| formula | symmetry | method | remark | result |
|---|---|---|---|---|
| KRb3BrCl3F4 | Amm2 | DFT (PBEsol) | - | static permittivity 9.0 |
| MgCdPb2P4 | I-4, No. 82 | HSE06 hybrid DFT | - | calculated band gap 0.64 eV |
| Ba2La2O2S3 | C2/m, No. 12 | DFT (PBEsol) | doubtful: it relaxed to a cell whose proportions differ from the given one's by over 8% | lowest optical phonon at the zone centre (negative if imaginary) 64.01 cm⁻¹; mean electronic relative permittivity 5.178; long-wavelength refractive index (mean over directions) 2.276 |
| BaCaBeSb2 | Cmc21 | r2SCAN meta-GGA | - | longest distance from Sb to its first shell of neighbours 2.700 Å |